Compound; Symmetry; System; Theory; Remark; ΔH_f [eV atom⁻¹]; experimental value
monoclinic ordered Al₀.₅Ga₀.₅Sb; #8; -; revPBE; doubtful: it includes the strain energy of another functional's geometry; -0.16; -
trigonal ordered Al₀.₈₇₅In₀.₁₂₅N; #156; -; PET-OMat-S (machine-learned potential); -; -1.24; -
tetragonal Sr₂SnBiP₂; #99; -; MACE-MPA-0 (machine-learned potential); -; -0.71; -
cubic NiCu₂; #225; -; r²SCAN+rVV10; -; 0.52; -
hexagonal Sr₂AgAuBi₂; #187; -; PET-OMAD-S (machine-learned potential); -; -0.68; -
trigonal YAlN₂; #156; -; GGA-PBE; doubtful: it includes the strain energy of another functional's geometry; -1.24; -
trigonal HfSeTe; #156; -; PBE+D3(BJ); -; -1.07; -
Y4CaCdSe8; F-43m; -; DFT-LDA; doubtful: it includes the strain energy of another functional's geometry; -1.68; -
Nb2RuWO8; P-1; -; GGA-PBEsol; doubtful: it includes the strain energy of another functional's geometry; -1.95; -
Pt2GeSi; P21/m; -; DFT-LDA; doubtful: it includes the strain energy of another functional's geometry; -0.59; -
SiS2-type BeCl₂; -; -; PET-OMAD-S+D3(BJ) (machine-learned potential); -; -1.50; formation enthalpy = -1.71 eV/atom (SiS2 type)
cubic Al₂Ru; #225; -; PET-MAD-S 1.6 (machine-learned potential); -; -0.34; -
tetragonal CeNi₂B₂C; #139; -; PET-OMat-S (machine-learned potential); -; -0.50; -
Hf3S5Se; Cm; sheet, 1 layer; SevenNet-0+D3(BJ) (machine-learned potential); -; -1.54; -
GaN; -; -; DFT-LDA; doubtful: it includes the strain energy of another functional's geometry; -0.71; formation enthalpy = -160 kJ/mol
rhombohedral In₂Ga₂AlAs₅; #160; -; AM05; doubtful: it includes the strain energy of another functional's geometry; -0.29; -
monoclinic ordered Sc₀.₈In₀.₂N; #12; -; r²SCAN; -; -1.72; -
Bi4AsTeSe3Br; Cm; -; PBE+D3; doubtful: it includes the strain energy of another functional's geometry; -0.29; -
ScZr2C3; I4/mmm; -; GGA-PBE; -; -0.72; -
tetragonal BiOI; #129; -; PBE+D3; doubtful: it includes the strain energy of another functional's geometry; -1.13; -
orthorhombic Fe₂Co₃PtNi₂; #42; -; GGA-PBEsol; -; -0.03; -
trigonal ordered In₀.₅Ga₀.₅Sb; #156; -; PET-OMAD-S (machine-learned potential); -; -0.08; -
InPb3Al8; P-3m1; -; DFT-LDA; -; 0.21; -
Ge2CSi3N8; Pm; -; r²SCAN; doubtful; -0.52; -